{"compound": "ScPuO₄", "space_group": "R3̄m, #166", "method": "r²SCAN", "density ρ [g cm⁻³]": 8.42, "energy above the convex hull of competing phases [meV/atom]": 20, "atomization energy per atom [eV atom⁻¹]": 6.48}
{"compound": "Sr₂RuNbO₆", "space_group": "P4/mbm, #127", "system": "neutral missing O atom", "method": "r²SCAN", "M_tot(with vacancy) − M_tot(pristine) [μ_B]": -0.14}
{"compound": "InIr2O6", "space_group": "P21/m", "method": "r²SCAN", "elongation of the equilibrium crystal shape": 1.1, "degree of flatness of the equilibrium particle shape": 1.32, "surface area fraction of the dominant form on the equilibrium crystal shape [%]": 28, "Wulff-averaged surface energy [J/m²]": 1.33, "formation energy E_f of 5 nm NPs [eV atom⁻¹]": -0.934, "Wulff shape sphericity Ψ": 0.91}
{"compound": "Y₅Pt₂", "space_group": "C2/c, #15", "system": "(100)-oriented surface", "method": "r²SCAN", "γ_surf [J/m²]": 1.12}
{"compound": "Ho₃TlN", "space_group": "Pm3̄m, #221", "system": "(100)-oriented surface", "method": "r²SCAN", "γ_surf [J/m²]": 1.18}
{"compound": "CeIrSiN", "space_group": "P4/nmm, #129", "method": "r²SCAN", "shear modulus G [GPa]": 99, "Young's modulus [GPa]": 246}
{"compound": "orthorhombic CaZrO3", "space_group": "Pnma", "method": "HSE", "calculated minimum direct energy gap [eV]": 5.66}
{"compound": "Sr₅Ga₂As₆", "space_group": "Pbam, #55", "system": "(041)-oriented surface", "method": "r²SCAN", "work function Φ [eV]": 3.76}